[transition-state theory on optB88-vdW//r²SCAN+rVV10] amorphous HfO2 film surface with an areal OH density of 6.7/nm², H2O adsorbed on a full inhibitor layer of benzotriazole (bound by benzotriazole + OH* → C6H4N3* + H2O; 4.2 per nm²), 1.19 nm² cell, gas at 10 Pa (remark: r2SCAN+rVV10 missed its lab check on layers' densities and losses; one patch of a glass that a learned potential made): log10 of the equilibrium fractional coverage by the intact molecule, ignoring reactions (250 °C) = -3.2